[r2SCAN meta-GGA] Y4AsBi2Sb (space group Cmmm, no. 65): mean distance from Bi to its 6 nearest neighbours = 3.088 Å
[GGA-PBEsol] Bi5SbAs3Se3 (space group Cm, no. 8): mean distance from Bi to its 6 nearest neighbours = 2.999 Å, mean distance from Sb to its 6 nearest neighbours = 2.941 Å